{"compound": "hydroxylated α-cristobalite SiO2(101) (single silanols, 4.9 OH/nm²)", "system": "O atom (in C10H25HfN2O; bonded to C and Hf; accepting an H bond from O) of the adsorbed product of the step O-Hf(NEtMe)3* + tBuOH → O-Hf(NEtMe)2(OtBu)* + HNEtMe (earlier: Hf(NEtMe)4 binds at O-H and loses NEtMe as HNEtMe), surface coverage 0.61 nm⁻²", "method": "r2SCAN ΔSCF on r2SCAN+rVV10 geometries", "remark": "its lab check passed, but had no case like this; the product may have lower forms", "core-level O 1s binding energy (from the vacuum level of the adsorbate-free surface, calibrated to one measured line) [eV]": 536.30, "core-level O 1s binding-energy shift (relative to the substrate's own line) [eV]": -1.67, "initial-state part of the O 1s shift (relative to the substrate's own line) [eV]": -0.84, "final-state (screening) part of the O 1s shift (relative to the substrate's own line) [eV]": -0.83}